Computed values

r2SCAN+rVV10 predicts that the ligand transfer F* + Si(CH3)4 → CH3* + SiF(CH3)3, which hands CH3 to a top Pb atom (originally bonded to 7 F) on (111) surface of β-PbF₂ (1.35 nm² surface cell) (remark: a surface atom is also pulled from its site; may include a rearrangement of the surface) has a length of the newly formed C-Pb bond in the product of 2.31 angstrom.